The reaction O-H* + MoO2Br2 → O-MoOBr2(OH)* on a-HfO2 with a surface OH coverage of 6.7 per nm² (1.19 nm² cell, gas at 10 Pa) was studied in transition-state theory on r²SCAN+rVV10 (remark: this method missed its lab check on sticking probabilities; one patch of a glass that a learned potential made), where its log10 of the forward prefactor in s⁻¹ at 250 °C, with the adsorbed state as the initial state equals 13.1 and its log10(k/s⁻¹) from the adsorbed state at 250 °C equals 8.6.